First-principles data

* amorphous GaZnO_x (Ga/Zn = 1/1), O atom (bonded to 2 Ga and 2 Zn at 1.83 to 2.35 Å), defect-free, quenched sample 8: r2SCAN (remark: such values missed their lab check; a learned potential made the glass) nuclear quadrupole coupling constant C_Q of ¹⁷O -2.74 MHz, EFG asymmetry parameter η 0.66
* amorphous InZnO_x (In/Zn = 1/1), O atom (bonded to 1 In and 2 Zn; 1.69 Å from the defect) at interstitial H (charge +1; as a hydroxyl; nearest metals Zn at 2.5 Å, Zn at 2.5 Å, In at 2.6 Å, Zn at 2.9 Å and Zn at 2.9 Å): r2SCAN (remark: such values missed their lab check; a learned potential made the glass) nuclear quadrupole coupling constant C_Q of ¹⁷O 3.22 MHz, EFG asymmetry parameter η 0.75